{"formula": "AgCuHgGeSe4", "sg": "I-4", "xc": "HSE06+D3", "ΔH_f [eV per atom]": -0.3}
{"formula": "Ta2Ge2C", "sg": "P63/mmc", "xc": "r2SCAN", "ΔH_f [eV per atom]": -0.3}
{"formula": "Pd6Ge2Te", "sg": "P-62m", "xc": "r2SCAN+rVV10", "ΔH_f [eV per atom]": -0.4}
{"formula": "Ta3V6Hg2B16", "sg": "R-3m", "xc": "r2SCAN", "ΔH_f [eV per atom]": -0.7}